Y-Zn compound YZn3, (001) film, roughly 10 Å in thickness, outermost Zn sites occupied by Li; DFT-PBEsol; mean distance to the nearest neighbour 2.673 Å; height between the outermost atoms 9.383 Å; distance from a replaced site to the nearest atom of the rest of the film 2.656 Å
hexagonal Nb-Cu compound NbCu2 (11-20) surface [P6/mmm], 8.5 Å thick layer; DFT-r2SCAN; mean distance to the nearest neighbour 2.498 Å; distance between the film's outermost nuclei 6.473 Å; shortest distance between two atoms 2.403 Å
tetragonal Ti-Nb-Mo-Zn compound TiNbMoZn (110) surface [P4mm], 6.9 Å thick layer; DFT-r2SCAN; mean distance to the nearest neighbour 2.670 Å; distance between the film's outermost nuclei 4.645 Å; shortest distance between two atoms 2.617 Å
orthorhombic Cd2SeTe (110) surface [Pmn21], 8.0 Å thick layer; DFT-r2SCAN; mean distance to the nearest neighbour 2.609 Å; distance between the film's outermost nuclei 8.111 Å; shortest distance between two atoms 2.474 Å
orthorhombic NpSi (neptunium silicide) [Cmcm], (001) slab, 17.0 Å thick layer; DFT-r2SCAN; mean distance to the nearest neighbour 2.367 Å; distance between the film's outermost nuclei 15.87 Å; shortest distance between two atoms 2.290 Å
rhombohedral GeSi3C (11-20) surface [R-3m], 5.4 Å thick layer; DFT-r2SCAN; mean distance to the nearest neighbour 2.066 Å; distance between the film's outermost nuclei 4.580 Å; shortest distance between two atoms 1.350 Å
V4NiGa [Cmmm], (100) surface, 7.8 Å film; DFT-r2SCAN; mean distance to the nearest neighbour 2.438 Å; distance between the film's outermost nuclei 5.830 Å; shortest distance between two atoms 2.428 Å
tetragonal Ti-W-Ru compound Ti2WRu (110) surface [P4/mmm], 6.5 Å thick layer; DFT-r2SCAN; mean distance to the nearest neighbour 2.639 Å; distance between the film's outermost nuclei 4.358 Å; shortest distance between two atoms 2.583 Å
Au-Ag compound Au2Ag3, (0001) film, ≈12-Å-thick layer, film plane {111} in the underlying cubic frame, outermost Ag exchanged for Pd; DFT-PBEsol; mean distance to the nearest neighbour 2.798 Å; height between the outermost atoms 9.107 Å; distance from a replaced site to the nearest atom of the rest of the film 2.784 Å
tetragonal BeTl2GeTe4 (001) surface [I-42m], 13.1 Å thick layer; DFT-HSE06; mean distance to the nearest neighbour 2.737 Å; distance between the film's outermost nuclei 13.44 Å; shortest distance between two atoms 2.406 Å
monoclinic Pd-Ni-Sn compound PdNiSn (010) surface [P21/m], 9.4 Å thick layer; DFT-r2SCAN; mean distance to the nearest neighbour 2.566 Å; distance between the film's outermost nuclei 7.715 Å; shortest distance between two atoms 2.493 Å
orthorhombic Ta-Rh compound TaRh2 (001) surface [Pnma], 4.1 Å thick layer; DFT-r2SCAN; mean distance to the nearest neighbour 2.425 Å; distance between the film's outermost nuclei 2.697 Å; shortest distance between two atoms 2.304 Å
monoclinic Ta-Mo compound Ta3Mo8 (001) surface [C2/m], 11.9 Å thick layer; DFT-r2SCAN; mean distance to the nearest neighbour 2.635 Å; distance between the film's outermost nuclei 10.99 Å; shortest distance between two atoms 2.531 Å
β-lead(IV) oxide (110) surface, 3.5 Å thick layer; DFT-r2SCAN; mean distance to the nearest neighbour 2.153 Å; distance between the film's outermost nuclei 2.655 Å; shortest distance between two atoms 2.144 Å
orthorhombic CdVO3 (cadmium vanadium oxide) [Pnma], (100) slab, 21.4 Å thick layer; DFT-HSE06; mean distance to the nearest neighbour 1.862 Å; distance between the film's outermost nuclei 19.62 Å; shortest distance between two atoms 1.651 Å
orthorhombic ZrIr2Si (zirconium iridium silicide) [Cmcm], (001) slab, 6.9 Å thick layer; DFT-r2SCAN; mean distance to the nearest neighbour 2.392 Å; distance between the film's outermost nuclei 5.860 Å; shortest distance between two atoms 2.263 Å